tetragonal (P42/nmc) Hf0.5Zr0.5O2 with Ba on 3.12% of the cation sites and compensating vacancies on 1.56% of the O sites, clamped to the polar phase's (111) plane at 0% biaxial strain, in its own lowest orientation, one quasi-random Zr16Hf15BaO63 cell by r2SCAN+rVV10 (remark: not checked against measurements; the tetragonal cell is distorted, and is tetragonal only on average) → mean optical permittivity 4.91
interstitial H in amorphous InGaZnO4 of low density (4.75 g/cm³), 168-atom sample no. 3, Fermi level at the conduction band minimum, against ½H2 by HSE06 (relaxed in HSE06) (remark: a learned potential made the glass; the activation energy is too high, to judge by measurements) → lowest formation energy plus long-range migration barrier (charge +1) 0.67 eV